Computed values

Cs2Rb2BeAs2 (R-3m) was studied in DFT-HSE06, where its theoretical band-gap energy equals 1.42 eV.

KLiCoO3 (Cmcm) was studied in DFT-HSE06, where its theoretical band-gap energy equals 1.93 eV.

GaCrV2O6 (R3) was studied in DFT-HSE06, where its theoretical band-gap energy equals 2.61 eV.

Ca2CrTiO6 (P21/c) was studied in DFT-HSE06, where its theoretical band-gap energy equals 2.10 eV.

Within DFT-HSE06, Ca3(BH4)3(BO3) (Cmc21) is found to have a theoretical band-gap energy of 6.39 eV.

Sr3Mn2VO9 (P2/c) was studied in DFT-HSE06, where its theoretical band-gap energy equals 1.27 eV.

Within DFT-HSE06, Ni2Rh3Ir (P4/mmm) is found to have a theoretical band-gap energy of 0.00 eV.

Within DFT-HSE06, AlSO2Cl3 (P-1) is found to have a theoretical band-gap energy of 5.39 eV.

MnInPuCl6 (P-31c) was studied in DFT-HSE06, where its theoretical band-gap energy equals 3.15 eV.

Ac2HfN2Se2 (I4/mmm) was studied in DFT-HSE06, where its theoretical band-gap energy equals 2.00 eV.

Rb4CaU3O12 (Im-3m) was studied in DFT-HSE06, where its theoretical band-gap energy equals 3.94 eV.

Within DFT-HSE06, Pb2Mg(BO3)2 (C2/m) is found to have a theoretical band-gap energy of 3.72 eV.

CoMnFeO4 (P4122) was studied in DFT-HSE06, where its theoretical band-gap energy equals 1.71 eV.

LiTlSeO4 (P63) was studied in DFT-HSE06, where its theoretical band-gap energy equals 5.39 eV.

Within DFT-HSE06, KMoO3F (P21/m) is found to have a theoretical band-gap energy of 4.77 eV.

Ag6TcCl12 (R-3) was studied in DFT-HSE06, where its theoretical band-gap energy equals 0.20 eV.

Within DFT-HSE06, ZrNi4Sn (F-43m) is found to have a theoretical band-gap energy of 0.00 eV.

Within DFT-HSE06, Ba5Y8Ni4O21 (I4/m) is found to have a theoretical band-gap energy of 3.38 eV.

Within DFT-HSE06, AgBO2 (C2/m) is found to have a theoretical band-gap energy of 3.22 eV.

Within DFT-r2SCAN, Gd2Au5Al10Si2 (I4/mmm) is found to have a theoretical band-gap energy of 0.00 eV.

Sr2CaPd8Pt (R-3m) was studied in DFT-r2SCAN, where its theoretical band-gap energy equals 0.00 eV.

Within r2SCAN+rVV10, C9H16Cl2NO8Pr (P-1) (remark: 4f levels left out) is found to have a theoretical band-gap energy of 3.38 eV.

Within DFT-HSE06, Rb3TlNp2S6 (C2/m) is found to have a theoretical band-gap energy of 1.57 eV.

Be2(BO3)(OH)·H2O (Cc) was studied in DFT-HSE06, where its theoretical band-gap energy equals 7.52 eV.